Q: What does GGA-PBEsol give for a single Mn adatom at an A step (with a square microfacet) of Ag(111) (remark: the same calculation in r2SCAN+rVV10 missed its lab check on barriers; the adatom is metastable, as it's lower once it enters or rearranges the surface)?
A: The Ed on the upper terrace (hop mechanism) is 0.056 eV, the diffusion barrier for hopping along the lower step edge is 0.365 eV, the interlayer hopping barrier Ea, upper step edge → lower terrace is 0.494 eV, the excess energy of the hop-down transition state over the terrace-hop transition state is 0.471 eV, the step-descent barrier by exchange, from the upper step edge is 0.230 eV and the ESB for descent by exchange (descent transition state relative to terrace transition state) is 0.207 eV.

Q: What does GGA-PBEsol give for a single Pd adatom at a B step (with a triangular microfacet) of Ir(111) (remark: the same calculation in r2SCAN+rVV10 missed its lab check on barriers)?
A: The Ed on the upper terrace (hop mechanism) is 0.212 eV, the diffusion barrier for hopping along the lower step edge is 0.699 eV, the interlayer hopping barrier Ea, upper step edge → lower terrace is 0.547 eV and the excess energy of the hop-down transition state over the terrace-hop transition state is 0.259 eV.

Task: estimate the GGA-PBEsol result for a single Sb adatom at an A step (with a square microfacet) of Os(0001) (remark: the same calculation in r2SCAN+rVV10 missed its lab check on barriers).
Answer: Ed on the upper terrace (hop mechanism) 0.226 eV, diffusion barrier for hopping along the lower step edge 0.715 eV, interlayer hopping barrier Ea, upper step edge → lower terrace 0.207 eV and excess energy of the hop-down transition state over the terrace-hop transition state -0.066 eV

Task: estimate the RPBE result for a single Sn adatom at an A step (with a square microfacet) of Rh(111) (remark: the same calculation in r2SCAN+rVV10 missed its lab check on barriers).
Answer: Ed on the upper terrace (hop mechanism) 0.114 eV, diffusion barrier for hopping along the lower step edge 0.404 eV, interlayer hopping barrier Ea, upper step edge → lower terrace 0.382 eV, excess energy of the hop-down transition state over the terrace-hop transition state 0.333 eV, step-descent barrier by exchange, from the upper step edge 0.689 eV and ESB for descent by exchange (descent transition state relative to terrace transition state) 0.639 eV